First-principles data

beta-Si3N4 (P63/m), C on N's site next to Mg on Si's site, in its lowest form at each charge / DD-r2SCAN (remark: the pair may not be bound; the supercell may bias an open shell's anisotropy; not checked against measurements) / lowest principal value of the defect elastic dipole, q = -2, Fermi energy at the valence-band maximum (expansion positive) 16.0 eV / middle principal elastic dipole moment at charge -2, Fermi level at VBM (sign convention: positive expands the crystal) 22.6 eV / largest principal value of the elastic dipole tensor in charge state -2 with the Fermi level at the VBM (positive for lattice expansion) 29.0 eV
ferroelectric orthorhombic HfO2, complex of an yttrium dopant on a hafnium site and a silicon dopant on a hafnium site, in its lowest form at each charge / hybrid DFT (HSE06) (remark: not checked against measurements) / lowest principal value of the defect elastic dipole, q = -1, Fermi energy at the valence-band maximum (expansion positive) 7.7 eV / middle principal elastic dipole moment at charge -1, Fermi level at VBM (sign convention: positive expands the crystal) 12.5 eV / largest principal value of the elastic dipole tensor in charge state -1 with the Fermi level at the VBM (positive for lattice expansion) 18.5 eV
wurtzite ZnO (P63mc), tellurium dopant on an oxygen site, in its lowest form at each charge / DD-r2SCAN (remark: not checked against measurements) / lowest principal elastic dipole moment at charge 0 (positive sign: defect expands the lattice) 20.7 eV / P_2 (q = 0), elastic dipole tensor eigenvalue with P_1 ≤ P_2 ≤ P_3 (positive for expansion) 20.8 eV / elastic dipole tensor, max. principal value (q = 0, > 0 for expansion) 20.8 eV
wurtzite AlN, complex of the aluminum vacancy and a scandium dopant on an aluminum site, in its lowest form at each charge / DD-r2SCAN (remark: not checked against measurements) / lowest principal value of the defect elastic dipole, q = -2, Fermi energy at the valence-band maximum (expansion positive) -6.1 eV / middle principal elastic dipole moment at charge -2, Fermi level at VBM (sign convention: positive expands the crystal) 27.6 eV / largest principal value of the elastic dipole tensor in charge state -2 with the Fermi level at the VBM (positive for lattice expansion) 29.4 eV
4H-SiC (P63mc), complex of a titanium dopant on a silicon site and a beryllium dopant on a silicon site, in its lowest form at each charge / DFT (r2SCAN) (remark: the spin is unsure; not checked against measurements) / lowest principal elastic dipole moment at charge 0 (positive sign: defect expands the lattice) 2.5 eV / P_2 (q = 0), elastic dipole tensor eigenvalue with P_1 ≤ P_2 ≤ P_3 (positive for expansion) 5.6 eV / elastic dipole tensor, max. principal value (q = 0, > 0 for expansion) 8.8 eV
corundum (Al2O3), complex of a zinc dopant on an aluminum site and a carbon dopant on an aluminum site, in its lowest form at each charge / DFT (r2SCAN) (remark: not checked against measurements) / lowest principal elastic dipole moment at charge 0 (positive sign: defect expands the lattice) 5.5 eV / P_2 (q = 0), elastic dipole tensor eigenvalue with P_1 ≤ P_2 ≤ P_3 (positive for expansion) 8.0 eV / elastic dipole tensor, max. principal value (q = 0, > 0 for expansion) 15.4 eV
zinc-blende BAs, complex of a silicon dopant on a boron site and a silicon dopant on a boron site, in its lowest form at each charge / DD-r2SCAN (remark: the pair may not be bound; not checked against measurements) / lowest principal value of the defect elastic dipole, q = +1, Fermi energy at the valence-band maximum (expansion positive) 19.8 eV / middle principal elastic dipole moment at charge +1, Fermi level at VBM (sign convention: positive expands the crystal) 26.4 eV / largest principal value of the elastic dipole tensor in charge state +1 with the Fermi level at the VBM (positive for lattice expansion) 26.8 eV
rutile GeO2 (P42/mnm), iron dopant on a germanium site, in its lowest form at each charge / hybrid DFT (HSE06) (remark: the supercell may bias an open shell's anisotropy; not checked against measurements) / lowest principal value of the defect elastic dipole, q = +1, Fermi energy at the valence-band maximum (expansion positive) -3.7 eV / middle principal elastic dipole moment at charge +1, Fermi level at VBM (sign convention: positive expands the crystal) -1.9 eV / largest principal value of the elastic dipole tensor in charge state +1 with the Fermi level at the VBM (positive for lattice expansion) 2.7 eV
rutile SnO2 (P42/mnm), Zn on Sn's site next to a vacancy of O, in its lowest form at each charge / HSEsol (remark: not checked against measurements) / lowest principal elastic dipole moment at charge 0 (positive sign: defect expands the lattice) -5.8 eV / P_2 (q = 0), elastic dipole tensor eigenvalue with P_1 ≤ P_2 ≤ P_3 (positive for expansion) 0.0 eV / elastic dipole tensor, max. principal value (q = 0, > 0 for expansion) 7.5 eV
CuAu-I ordered InGaAs2 (P-4m2), Te on As's site next to a vacancy of Ga, an ordered alloy, in its lowest form at each charge / hybrid DFT (HSE06) (remark: not checked against measurements) / lowest principal value of the defect elastic dipole, q = -2, Fermi energy at the valence-band maximum (expansion positive) -2.9 eV / middle principal elastic dipole moment at charge -2, Fermi level at VBM (sign convention: positive expands the crystal) -2.6 eV / largest principal value of the elastic dipole tensor in charge state -2 with the Fermi level at the VBM (positive for lattice expansion) 0.5 eV
cubic Sc2O3 (Ia-3), tungsten interstitial, in the lowest form on its migration path / hybrid DFT (HSE06) (remark: the supercell may bias an open shell's anisotropy; not checked against measurements) / lowest principal value of the defect elastic dipole, q = +2, Fermi energy at the valence-band maximum (expansion positive) 13.6 eV / middle principal elastic dipole moment at charge +2, Fermi level at VBM (sign convention: positive expands the crystal) 15.6 eV / largest principal value of the elastic dipole tensor in charge state +2 with the Fermi level at the VBM (positive for lattice expansion) 17.8 eV
c-Si, complex of a substitutional tellurium impurity and a substitutional gallium impurity, in its lowest form at each charge / hybrid DFT (HSE06) / lowest principal elastic dipole moment at charge 0 (positive sign: defect expands the lattice) 6.0 eV / P_2 (q = 0), elastic dipole tensor eigenvalue with P_1 ≤ P_2 ≤ P_3 (positive for expansion) 10.2 eV / elastic dipole tensor, max. principal value (q = 0, > 0 for expansion) 10.2 eV
Si2N2O (Cmc21), vacancy of Si, in its lowest form at each charge / hybrid DFT (HSE06) (remark: not checked against measurements) / lowest principal elastic dipole moment at charge 0 (positive sign: defect expands the lattice) -28.0 eV / P_2 (q = 0), elastic dipole tensor eigenvalue with P_1 ≤ P_2 ≤ P_3 (positive for expansion) -4.8 eV / elastic dipole tensor, max. principal value (q = 0, > 0 for expansion) 9.8 eV
hexagonal La2O3, complex of the oxygen vacancy and a strontium dopant on a lanthanum site, in its lowest form at each charge / DFT (r2SCAN) (remark: not checked against measurements) / lowest principal value of the defect elastic dipole, q = +1, Fermi energy at the valence-band maximum (expansion positive) 0.0 eV / middle principal elastic dipole moment at charge +1, Fermi level at VBM (sign convention: positive expands the crystal) 0.0 eV / largest principal value of the elastic dipole tensor in charge state +1 with the Fermi level at the VBM (positive for lattice expansion) 1.4 eV
β-Ga2O3 (C2/m), Be on Ga's site next to Ti on Ga's site, in its lowest form at each charge / hybrid DFT (HSE06) (remark: the supercell may bias an open shell's anisotropy; not checked against measurements) / lowest principal value of the defect elastic dipole, q = -1, Fermi energy at the valence-band maximum (expansion positive) -5.5 eV / middle principal elastic dipole moment at charge -1, Fermi level at VBM (sign convention: positive expands the crystal) -4.4 eV / largest principal value of the elastic dipole tensor in charge state -1 with the Fermi level at the VBM (positive for lattice expansion) -3.8 eV
ZrSiO4 (I41/amd), complex of an yttrium dopant on a zirconium site and an yttrium dopant on a zirconium site, in its lowest form at each charge / DD-r2SCAN (remark: the pair may not be bound; not checked against measurements) / lowest principal value of the defect elastic dipole, q = -2, Fermi energy at the valence-band maximum (expansion positive) 24.9 eV / middle principal elastic dipole moment at charge -2, Fermi level at VBM (sign convention: positive expands the crystal) 25.0 eV / largest principal value of the elastic dipole tensor in charge state -2 with the Fermi level at the VBM (positive for lattice expansion) 28.9 eV
zinc-blende GaAs, complex of the gallium vacancy and a tin dopant on a gallium site, in its lowest form at each charge / hybrid DFT (HSE06) / lowest principal elastic dipole moment at charge 0 (positive sign: defect expands the lattice) -2.7 eV / P_2 (q = 0), elastic dipole tensor eigenvalue with P_1 ≤ P_2 ≤ P_3 (positive for expansion) -1.9 eV / elastic dipole tensor, max. principal value (q = 0, > 0 for expansion) 2.2 eV
m-ZrO2, complex of an yttrium dopant on a zirconium site and a tantalum dopant on a zirconium site, in its lowest form at each charge / DFT (r2SCAN) (remark: the supercell may bias an open shell's anisotropy; not checked against measurements) / lowest principal value of the defect elastic dipole, q = -1, Fermi energy at the valence-band maximum (expansion positive) 2.2 eV / middle principal elastic dipole moment at charge -1, Fermi level at VBM (sign convention: positive expands the crystal) 3.5 eV / largest principal value of the elastic dipole tensor in charge state -1 with the Fermi level at the VBM (positive for lattice expansion) 7.4 eV
wurtzite GaN (P63mc), complex of a magnesium dopant on a gallium site and a calcium dopant on a gallium site, in its lowest form at each charge / DD-r2SCAN (remark: not checked against measurements) / lowest principal elastic dipole moment at charge 0 (positive sign: defect expands the lattice) 13.9 eV / P_2 (q = 0), elastic dipole tensor eigenvalue with P_1 ≤ P_2 ≤ P_3 (positive for expansion) 20.8 eV / elastic dipole tensor, max. principal value (q = 0, > 0 for expansion) 21.3 eV
fluorite CaF2, complex of a fluorine interstitial and a lanthanum dopant on a calcium site, in its lowest form at each charge / DFT (r2SCAN) (remark: not checked against measurements) / lowest principal elastic dipole moment at charge 0 (positive sign: defect expands the lattice) 7.3 eV / P_2 (q = 0), elastic dipole tensor eigenvalue with P_1 ≤ P_2 ≤ P_3 (positive for expansion) 8.4 eV / elastic dipole tensor, max. principal value (q = 0, > 0 for expansion) 8.4 eV
C (Fd-3m), Be on C's site next to Sn on C's site, in its lowest form at each charge / DD-r2SCAN / lowest principal value of the defect elastic dipole, q = +1, Fermi energy at the valence-band maximum (expansion positive) 23.7 eV / middle principal elastic dipole moment at charge +1, Fermi level at VBM (sign convention: positive expands the crystal) 51.8 eV / largest principal value of the elastic dipole tensor in charge state +1 with the Fermi level at the VBM (positive for lattice expansion) 60.2 eV
BN (F-43m), complex of a magnesium dopant on a boron site and a carbon dopant on a nitrogen site, in its lowest form at each charge / DD-r2SCAN (remark: not checked against measurements) / lowest principal value of the defect elastic dipole, q = -1, Fermi energy at the valence-band maximum (expansion positive) 24.7 eV / middle principal elastic dipole moment at charge -1, Fermi level at VBM (sign convention: positive expands the crystal) 32.5 eV / largest principal value of the elastic dipole tensor in charge state -1 with the Fermi level at the VBM (positive for lattice expansion) 32.5 eV
rock-salt MgO, complex of a scandium dopant on a magnesium site and a scandium dopant on a magnesium site, in its lowest form at each charge / DFT (r2SCAN) (remark: the supercell may bias an open shell's anisotropy; not checked against measurements) / lowest principal value of the defect elastic dipole, q = +1, Fermi energy at the valence-band maximum (expansion positive) 8.3 eV / middle principal elastic dipole moment at charge +1, Fermi level at VBM (sign convention: positive expands the crystal) 9.5 eV / largest principal value of the elastic dipole tensor in charge state +1 with the Fermi level at the VBM (positive for lattice expansion) 13.1 eV